Computed values

* As₄Hf₃La [R3̄m]: r²SCAN+rVV10 ΔHf -1.31 eV atom⁻¹
* CuF₆Pd₂ [P2₁/c]: r²SCAN ΔHf -1.51 eV atom⁻¹
* Ba₃Mn₂O₅Sc₂Si₂ [I4/mmm]: r²SCAN ΔHf -2.34 eV atom⁻¹
* Ag₂HfO₅Si [P2₁/c]: r²SCAN+rVV10 ΔHf -2.34 eV atom⁻¹
* CMn₃Ru [P4̄m2]: r²SCAN ΔHf 0.03 eV atom⁻¹
* GaN₆P₃ [Fdd2]: r²SCAN+rVV10 ΔHf -0.55 eV atom⁻¹
* OSe₃Zr₂ [P2₁/m]: r²SCAN+rVV10 ΔHf -2.10 eV atom⁻¹
* Ag3PtSbTe4 [Pca21]: r²SCAN+rVV10 ΔHf -0.16 eV atom⁻¹
* plumbous fluoride (PbF₂) [P4₂/mnm]: r²SCAN ΔHf -2.46 eV atom⁻¹; vs measured: PbF2 (orthorhombic, Pnma): formation enthalpy = -664 kJ/mol
* BaCu4N2 [P1]: r²SCAN ΔHf -0.14 eV atom⁻¹
* divanadium trioxide (V₂O₃) [Pna2₁]: r²SCAN+U ΔHf -2.46 eV atom⁻¹; vs measured: V2O3 (R-3c): formation enthalpy = -296 kcal/mol (298 K)
* NaRuO2F2 [P-421c]: r²SCAN ΔHf -1.87 eV atom⁻¹
* MgRu₂Te₅ [P2₁/c]: r²SCAN+rVV10 ΔHf -0.51 eV atom⁻¹
* barium aluminum sulfide (BaAl₂S₄) [I422]: r²SCAN ΔHf -1.73 eV atom⁻¹
* Ca₅Fe₆O₁₄ [Cm]: r²SCAN ΔHf -2.31 eV atom⁻¹
* YIn3O6 [R-3]: r²SCAN ΔHf -2.32 eV atom⁻¹